DFT results

DFT-HSE06 predicts that a pair made of Si at the Hf position and Zr at the Hf position (SiHf–ZrHf) in ferroelectric orthorhombic HfO2 (charge -1, spin 1/2, about C1 symmetry, nucleus: O with 1 Si at 1.69 Å, 1 Hf at 2.08 Å and 1 Zr at 2.26 Å, 1.69 Å from the atom with the most spin) (remark: the electron may be partly the host's own) has an isotropic ¹⁷O hyperfine coupling a of -35.3 MHz, an axial ¹⁷O hyperfine coupling b (A∥ = a + 2b) of -6.23 MHz, a quadrupole coupling eQVzz/h of ¹⁷O of -3.52 MHz, a field-gradient asymmetry η of 0.89, a net spin on the atom (in its Voronoi cell) of 0.038 electrons and a net s spin on the atom (in its PAW sphere) of 0.004 electrons.